Task: estimate the r2SCAN+rVV10 shifted to the HSE06 gap result for Al2BiSb in I-42d, no. 122.
Answer: calculated blueshift of the absorption onset from the bandgap 0.07 eV, threshold energy for direct absorption of 10 per micrometer 2.25 eV, direct absorption coefficient at 589 nm 5.5 per μm and ideal solar cell efficiency for a 0.5 μm thick absorber with direct absorption only 29.5 %